beta-gallium oxide, Cu(i) center, charge +1, no free-carrier scattering, 1e20 defects/cm³; r2SCAN + T-matrix and Boltzmann transport (remark: this method missed its lab check on dopants that give free carriers; the defect's scattering is probably a little low); mean phonon-defect scattering rate (1.5 THz): 2.6 ns⁻¹; mean phonon-defect scattering rate (2 THz): 51 ns⁻¹; mean phonon-defect scattering rate (3 THz): 67 ns⁻¹; mean phonon-defect scattering rate (4 THz): 72 ns⁻¹; mean phonon-defect scattering rate (6 THz): 79 ns⁻¹
4H-SiC [P63mc], Mg on Si's site, 4H polytype, quasi-cubic (k) Si site, charge -2, no free-carrier scattering, 1e20 defects/cm³; PBEsol (partly with r2SCAN force constants) + T-matrix and Boltzmann transport (remark: the same calculation in r2SCAN missed its lab check on dopants that give free carriers; the defect's scattering is probably a little low); mean phonon-defect scattering rate (2 THz): 0.096 ns⁻¹; mean phonon-defect scattering rate (3 THz): 0.48 ns⁻¹; mean phonon-defect scattering rate (4 THz): 1.6 ns⁻¹; mean phonon-defect scattering rate (6 THz): 23 ns⁻¹; mean phonon-defect scattering rate (8 THz): 110 ns⁻¹; mean phonon-defect scattering rate (12 THz): 57 ns⁻¹